Simulation summary

compound; space group; system; functional; remark; result
α-quartz silica; P3221; complex of a Ge-on-Si substitution and a missing O atom, charge -1, spin 1/2, about C1 symmetry, nucleus: O with 2 Si at 1.60 to 1.66 Å, 3.45 Å from the atom with the most spin; DD-PBE0 on HSE06 geometries; a lower, rearranged state exists; "isotropic hyperfine parameter a for ¹⁷O -30.8 MHz; b(¹⁷O) in A∥ = a + 2b -1.93 MHz; ¹⁷O quadrupolar coupling constant C_Q -5.74 MHz; spin density integrated over the atom's Voronoi cell 0.012 electrons"
m-hafnium oxide; -; As-on-Hf substitution, charge 0, spin 1/2, about C1 symmetry, nucleus: O with 3 Hf at 2.13 to 2.23 Å and 1 As at 2.28 Å, 2.28 Å from the atom with the most spin; DFT-HSE06; this charge is never the stable one; "isotropic hyperfine parameter a for ¹⁷O -42.0 MHz; b(¹⁷O) in A∥ = a + 2b -20.6 MHz; ¹⁷O quadrupolar coupling constant C_Q -2.38 MHz; electric field gradient asymmetry parameter 0.14; spin density integrated over the atom's Voronoi cell 0.129 electrons; integrated s spin density inside the atomic PAW sphere 0.006 electrons"